We ran HSE06 hybrid DFT on Re substituting for Si in 4H-silicon carbide (space group No. 186) (4H polytype, charge +2, spin 1/2, on the quasi-cubic site of Si, about C1 symmetry, nucleus: Si with 4 C at 1.86 to 1.93 Å, 3.11 Å from the atom with the most spin) (remark: the isotropic part lacks core polarization) and found that its principal ²⁹Si hyperfine value (smallest in size) is -28.1 MHz, its principal ²⁹Si hyperfine value (middle in size) is -28.5 MHz and its principal ²⁹Si hyperfine value (largest in size) is -36.9 MHz.
We ran HSE06 hybrid DFT on a complex of substitutional S and the F interstitial in silicon (charge 0, spin 1/2, about Cs symmetry, nucleus: Si with 1 S at 2.31 Å and 3 Si at 2.33 to 2.36 Å, 3.96 Å from the atom with the most spin) (remark: probably depends on the cell's size; sensitive to the k-mesh; the isotropic part lacks core polarization) and found that its principal ²⁹Si hyperfine value (smallest in size) is -1.63 MHz, its principal ²⁹Si hyperfine value (middle in size) is -1.70 MHz and its principal ²⁹Si hyperfine value (largest in size) is -18.4 MHz.
When Pd substituting for Si in beta-silicon nitride (charge -2, spin 1, about Cs symmetry, nucleus: Si with 4 N at 1.64 to 1.77 Å, 2.95 Å from the atom with the most spin, mean of 2 alike) is calculated with HSE06 hybrid DFT (remark: the isotropic part lacks core polarization), the principal ²⁹Si hyperfine value (smallest in size) is -1.56 MHz, the principal ²⁹Si hyperfine value (middle in size) is -2.51 MHz and the principal ²⁹Si hyperfine value (largest in size) is -3.64 MHz.
When a complex of Al substituting for Si and F substituting for O in sinoite (disilicon dinitride oxide) (charge -1, spin 1/2, about C1 symmetry, nucleus: Si with 1 O at 1.63 Å and 3 N at 1.71 to 1.73 Å, 3.1 Å from the atom with the most spin) is calculated with HSE06 hybrid DFT (remark: this charge is never the stable one; the isotropic part lacks core polarization), the principal ²⁹Si hyperfine value (smallest in size) is -31.0 MHz, the principal ²⁹Si hyperfine value (middle in size) is -31.3 MHz and the principal ²⁹Si hyperfine value (largest in size) is -39.0 MHz.